Computed values

1. alpha-GaN, Hg on the Ga site, charge 0, spin 1/2, about Cs symmetry, nucleus: Hg with 4 N at 2.17 to 2.32 Å, part of the defect, 2.32 Å from the atom with the most spin: HSE06 hybrid DFT (remark: the isotropic part lacks core polarization) Fermi contact hyperfine coupling of ¹⁹⁹Hg -1302 MHz, anisotropic ¹⁹⁹Hg hyperfine constant b (A∥ = a + 2b) 108 MHz